Calculated properties

Within r²SCAN+rVV10, a C atom (bonded to H, 2 C and Co; one of 5 alike) of intact adsorbed CoCp(CO)2 on bare Mo(110) (coverage 0.89 per nm²) is found to have a length of the C–H bond of 1.08 Å, a bonded C–C distance of 1.43 Å, a length of the C–Co bond of 2.09 Å and a z coordinate relative to the highest non-hydrogen atom of the slab without adsorbate of 3.4 Å. Within ωB97M-V//r²SCAN+rVV10, the reaction Li* + F* + SiI4(g) → LiI* + SiFI3(g) at a top Li atom (originally bonded to 5 F) on LiF(100) (1.18 nm² cell) (remark: not checked against measurements) is found to have a reaction energy ΔE for taking up the ligand of -0.16 eV. Within DFT-r2SCAN, an O vacancy near the interface of monoclinic HfO2(001) on amorphous SiO2 (0.8 Å into the monoclinic HfO2 from interface 2, at a site bonded to 2 Hf) (remark: one site in one model; the same calculation in HSE06 missed its lab check) is found to have a (+2/+1) charge transition level above the VBM of monoclinic HfO2 of 2.85 eV, a (+1/0) charge transition level above the VBM of monoclinic HfO2 of 3.47 eV and a (0/-1) charge transition level above the VBM of monoclinic HfO2 of 4.57 eV. Within a collision-limit estimate on ωB97M(2)//PBE0-D3(BJ) with Lindemann falloff, the gas-phase reaction MoOI2 → MoOI + I (remark: not checked against measurements) is found to have a log10(k_max / s⁻¹) at 300 °C in 100 Pa N2, with k_max an upper bound on the rate constant of -15.0. A vacancy of In in bixbyite In2O3 [Ia-3] (on the In site with 6 O neighbours at a mean 2.19 Å, net spin 3 μB at charge +2 and 2 μB at charge +1) was studied in HISS (remark: the same atoms are lower as another defect; the spin is unsure; this method missed its lab check), where its E(+1/+2) - E_VBM equals 1.11 eV and its E_CBM - E(+1/+2) equals 2.44 eV. Within transition-state theory on ωB97M-V//r²SCAN+rVV10, the reaction C4H12NOSi* + H* → C4H13NOSi at a full inhibitor layer of bis(dimethylamino)dimethylsilane (bound by SiMe2(NMe2)2 + H* → SiC4H12N* + C2H7N; 1.8 per nm²) on a-Al2O3 with a surface OH coverage of 7.2 per nm² (1.11 nm² cell) (remark: r2SCAN+rVV10 missed its lab check on layers' densities and losses; one patch of a glass that a learned potential made; the slab has a lower form) is found to have a log₁₀ of the net reaction rate per surface site (s⁻¹) at 150 °C, side reactions ignored of -0.5, a log₁₀ of the net reaction rate per surface site (s⁻¹) at 250 °C, side reactions ignored of 3.3, a log₁₀ of the net reaction rate per surface site (s⁻¹) at 350 °C, side reactions ignored of 5.9 and a log₁₀ of the net reaction rate per surface site (s⁻¹) at 450 °C, side reactions ignored of 7.7. Ir(C2H4)Cp adsorbed on Si-terminated IrSi(011) (axes b < a < c) was studied in RPBE//rev-vdW-DF2 (remark: the same calculation in rev-vdW-DF2 missed its lab check), where its formation energy w.r.t. Ir(s) + CH4(g) + H2(g) equals 8.79 eV. The reaction Si-O + H2 → Si-H + H-O of one molecule with one Si-O bond in methyl-terminated OSG (SiCOH) with Me/Si ≈ 0.67 (Si27C18O45H54 cell) (at one 1.64 Å bond picked as typical, with the attacked Si bonded to 3 O and 1 C, and the leaving O to 2 Si at an angle of 134° to the bond) was studied in r²SCAN+rVV10 (remark: this method missed its lab check on reaction energies; the glass is a bond-switching model), where its ΔEr with respect to the isolated gas molecule and the empty glass host (exothermic if < 0) equals 1.17 eV.